{"compound": "Pb2TiSnO6", "space_group": "I4/m, #87", "system": "pressure: 8 GPa", "method": "DFT-PBEsol", "mean atomic volume [Å3/atom]": 12.2}
{"compound": "silicon(IV) oxide (SiO2)", "space_group": "C2, #5", "measured": "SiO2 (amorphous): electron mass = 0.5 m_e (film, tunnelling effective mass, thermally grown thin oxide, Fowler-Nordheim tunnelling)", "method": "GLLB-SC", "effective mass of electrons [mₑ]": 0.64}
{"compound": "WTe2", "system": "sheet, -1.5% biaxial strain in its plane", "method": "DFT-PBE", "valence band maximum below the vacuum level [eV]": 4.63}
{"compound": "CdSiSe2", "space_group": "P-6m2, #187", "method": "DFT (LDA)", "formation energy [eV/atom]": -0.07}